Computed values

5-layer stack of WSe2 in AbA BcB CaC AbA CaC stacking, sites labeled bottom to top, uppercase for anions and lowercase for cations; DFT (LDA) (remark: not checked against measurements); difference in mean electrostatic potential at the atomic sites (layer 2 minus layer 1, counted from the bottom): -52.2 mV; difference in mean electrostatic potential at the atomic sites (layer 3 minus layer 2, counted from the bottom): -65.9 mV; difference in mean electrostatic potential at the atomic sites (layer 4 minus layer 3, counted from the bottom): -62.8 mV; difference in mean electrostatic potential at the atomic sites (layer 5 minus layer 4, counted from the bottom): 49.5 mV
bare Si(100), with buckled dimers (p(2×2)), surface Si atom (bonded to 3 Si, and to N of the adsorbate; 0.4 Å below the adsorbate-free surface's top heavy atom) beside intact adsorbed tBuNH2, coverage 0.85 per nm²; r2SCAN on r2SCAN+rVV10 geometries; ground-state q_Bader(Si): 0.25 e; Bader charge on core-ionised Si, counting the hole's positive charge: -0.56 e
wurtzite Al₀.₆₇Sc₀.₃₃N containing 8.33 at.% gallium relative to total cations, σ = 0, single SQS configuration, Al₂₈Sc₁₆Ga₄N₄₈; r2SCAN+rVV10; mass density: 3.619 g/cm^3; effective polar phonon wavenumber perpendicular to c: 604 cm-1; effective polar phonon frequency (∥ c): 487 cm-1
gaseous [(ZnBr2)2]⁻, doublet, rearranged, anion of: zinc dibromide dimer; ωB97X-D3(BJ); min. Hirshfeld spin on one Br atom: 0.00; max. Hirshfeld spin on any one Br atom: 0.07
the reaction CHCH2CHC* → CCH2CHC* + H* on Ir(211); harmonic transition-state theory on rev-vdW-DF2 (remark: this method missed its lab check on barriers); log10 of the forward rate coefficient in s⁻¹ at 200 °C: 11.3; log10 of the forward rate coefficient in s⁻¹ at 300 °C: 11.6; log10 of the forward rate coefficient in s⁻¹ at 400 °C: 11.9; common logarithm of the rate constant of the back reaction in s⁻¹ per site, at 300 °C and unit coverages: 5.1
amorphous ternary oxide containing indium and gallium in a mole ratio of 1 to 1, O atom (bonded to 1 In and 2 Ga; 2.62 Å from the defect) at interstitial H (charge -1; as a hydroxyl; nearest metals Ga at 2.5 Å, Ga at 2.5 Å, Ga at 2.5 Å, In at 2.5 Å and Ga at 3.1 Å); DFT (r2SCAN) (remark: not checked against measurements; a learned potential made the glass; metals trap two of the electrons, and in HSE06 such forms are almost never as stable as charge +1; includes a lasting rearrangement of the glass; without the cell's charged background, about 0.2 eV higher per unit of positive charge; with the core hole its sign may differ); O 1s XPS binding energy shift (initial-state approximation) referenced to the mean of all O sites in the defect-free film: -0.22 eV; ΔEB(O 1s, initial state) with respect to the same site in the defect-free cell: -0.25 eV
wurtzite AlN containing 33.3 at.% antimony relative to total cations, σ = 0, single SQS configuration, Al₃₂Sb₁₆N₄₈; hybrid DFT (HSE06) (remark: the same calculation in r2SCAN+rVV10 missed its lab check; linear only in small fields; functionals disagree widely); electromechanical coupling coefficient k_t²: 0.7 %
reaction ZrHCl₃(g) + e⁻ → ZrHCl₂⁺(g) + Cl(g) + 2e⁻; ωB97M-V//ωB97X-D3(BJ) (remark: not checked against measurements); thermodynamic threshold (T = 0 K): 12.73 eV